Computed values

Calculations on NaB2CN (Pbcm) with r²SCAN yield a density of 2.22 g/cm³, an energy above competing phases of -11 meV/atom and a cohesive energy of 5.84 eV/atom. Calculations on VCoCl6 (R3) with r2SCAN+U yield a density of 2.77 g/cm³ and an energy above competing phases of 22 meV/atom. With r²SCAN, we obtain for Co2MnB (I-4) a density of 7.78 g/cm³, a cohesive energy of 4.87 eV/atom and a states at Fermi level of 0.301 per eV per atom. Calculations on HfFeF6 (Fm-3m) with PBEsol yield a density of 4.38 g/cm³ and a states at Fermi level of 0.87 per eV per atom. With r2SCAN+rVV10, we obtain for Na2B3O (Cmmm) a density of 2.13 g/cm³, an energy above competing phases of 171 meV/atom and a cohesive energy of 4.74 eV/atom. With r²SCAN, we obtain for ScCuBaSe3 (Cmcm) a density of 5.53 g/cm³, an energy above competing phases of -57 meV/atom and a cohesive energy of 4.66 eV/atom. With r2SCAN+rVV10, we obtain for Ni6MnGeTe (Amm2) a density of 8.40 g/cm³, an energy above competing phases of 27 meV/atom, a cohesive energy of 4.62 eV/atom and a states at Fermi level of 0.43 per eV per atom. Calculations on ScK2RbF6 (Fm-3m) with r²SCAN yield a density of 2.75 g/cm³, an energy above competing phases of 101 meV/atom and a cohesive energy of 4.63 eV/atom. Calculations on WTaS (P4/nmm) with r2SCAN+rVV10 yield a density of 13.34 g/cm³, an energy above competing phases of 227 meV/atom, a cohesive energy of 7.11 eV/atom and a states at Fermi level of 0.66 per eV per atom. With r2SCAN+U+rVV10, we obtain for TlTiCl3 (C2/m) a density of 4.67 g/cm³ and an energy above competing phases of -12 meV/atom. Calculations on Eu3Ir4Ge4 (I-43m) with r²SCAN yield a density of 11.24 g/cm³, an energy above competing phases of -7 meV/atom, a cohesive energy of 5.36 eV/atom and a states at Fermi level of 0.76 per eV per atom. With r²SCAN, we obtain for Fe2LaP2 (I4/mmm) a density of 6.14 g/cm³, an energy above competing phases of 7 meV/atom, a cohesive energy of 4.92 eV/atom and a states at Fermi level of 0.42 per eV per atom. Calculations on TlHg2KAs2 (P21/m) with r2SCAN+rVV10 yield a density of 8.62 g/cm³, a cohesive energy of 2.01 eV/atom and a states at Fermi level of 0.016 per eV per atom. Calculations on Zr5Si3C (P63/mcm) with PBE yield a density of 5.88 g/cm³, an energy above competing phases of 19 meV/atom, a cohesive energy of 6.72 eV/atom and a states at Fermi level of 0.63 per eV per atom. With r2SCAN+rVV10, we obtain for Mg4TeSe3 (P-6m2) a density of 4.42 g/cm³ and a cohesive energy of 3.56 eV/atom. Calculations on yttrium chloride (P63/mmc) with r2SCAN+rVV10 yield a density of 2.56 g/cm³, an energy above competing phases of 117 meV/atom and a cohesive energy of 4.65 eV/atom. In the lab, YCl3 (C2/m) shows a density of 2.67 g/cm³ and a cohesive energy of 4.64 eV per atom (heats of formation). With r²SCAN, we obtain for RhMnKS3 (Cmcm) a density of 3.94 g/cm³, an energy above competing phases of 84 meV/atom and a cohesive energy of 4.01 eV/atom. Calculations on NaNiSO4F (C2/c) with r2SCAN+U yield a density of 3.60 g/cm³ and an energy above competing phases of -15 meV/atom. With r2SCAN+U, we obtain for CrNaF3 perovskite a density of 3.45 g/cm³ and an energy above competing phases of 55 meV/atom. Calculations on iron dioxide (P-31m) with r2SCAN+U yield a density of 4.25 g/cm³, an energy above competing phases of 323 meV/atom and a states at Fermi level of 0.50 per eV per atom. With r2SCAN+U, we obtain for V2TiO4 (Imma) a density of 4.57 g/cm³. With r2SCAN+U, we obtain for Ti3Fe5O12 (P1) a density of 4.87 g/cm³ and an energy above competing phases of 13 meV/atom. With r²SCAN, we obtain for FeAgCl3 (R3c) a density of 4.25 g/cm³, an energy above competing phases of 29 meV/atom and a cohesive energy of 3.17 eV/atom. With r2SCAN+rVV10, we obtain for Cu3SbI6 (P31m) a density of 5.48 g/cm³, an energy above competing phases of 30 meV/atom and a cohesive energy of 2.62 eV/atom.